First-principles data

monoclinic HfO2 (P2_1/c, No. 14), Y_Hf-H_i complex, M_tot = 1 μ_B at q = -1, M_tot = 0 μ_B at q = -2, metastable state at q = -1 | DD-r2SCAN + one-dimensional multiphonon theory with HSE06 coupling (remark: one charge is never the lowest (negative U); the pair isn't bound at some charges; the host also self-traps holes; other routes probably dominate; depends on where the coupling is taken; such values missed their lab check badly, and real capture can be far faster) | direct NMP hole capture cross section, 300 K, charge state -2: 1.6e-18 cm²
4H-SiC (P63mc), O on C's site next to interstitial H, on the quasi-cubic site of C, net spin 0 μB at charge +1 and 1 μB at charge 0, in a metastable form at charge +1 | r2SCAN + one-dimensional multiphonon theory with HSE06 coupling (remark: from an extrapolated curve; near or past the s-wave limit, so it only shows fast capture; such values missed their lab check badly, and real capture can be far faster) | electron-capture cross section of the +1 charge state at room temperature, direct multiphonon process: 1.3e-13 cm²
InGaZnO4 (P2/m, No. 10), N_O-Sn_Ga complex, with an ordered cation distribution, O site with local environment 2 Ga + 2 Zn, mean neighbour distance 2.03 Å, net spin moment 1 μB when the charge is +1 and 0 μB when it is 0, in a metastable geometry when it is 0 | HISS + one-dimensional multiphonon theory with HSE06 coupling (remark: depends on where the coupling is taken; such values missed their lab check badly, and real capture can be far faster) | direct NMP hole capture cross section, 300 K, charge state 0: 1.8e-16 cm²
wurtzite AlN (P63mc), Cr on Al's site, net spin 1 μB at charge +2 and 2 μB at charge +1 | r2SCAN + one-dimensional multiphonon theory with HSE06 coupling (remark: depends on where the coupling is taken; such values missed their lab check badly, and real capture can be far faster) | direct NMP hole capture cross section, 300 K, charge state +1: 5.1e-24 cm²
β-Ga2O3 (C2/m, No. 12), Ca_Ga-Vac_O complex, Ga site with 6 O neighbours at a mean 2.00 Å and O site with 3 Ga neighbours at a mean 1.87 Å, magnetic moment 1 μ_B at q = 0 and 0 μ_B at q = -1, metastable configuration at q = 0 | r2SCAN + one-dimensional multiphonon theory with HSE06 coupling (remark: one charge is never the lowest (negative U); such values missed their lab check badly, and real capture can be far faster) | electron-capture cross section of the 0 charge state at room temperature, direct multiphonon process: 9.6e-14 cm²
α-quartz SiO2 (P3221), Al on Si's site next to interstitial F, net spin 1 μB at charge +1 and 0 μB at charge 0 | r2SCAN + one-dimensional multiphonon theory with HSE06 coupling (remark: the same atoms are lower as another defect; one charge would lose its carrier to a band; depends on the cell's size; such values missed their lab check badly, and real capture can be far faster) | direct NMP hole capture cross section, 300 K, charge state 0: 4.9e-19 cm²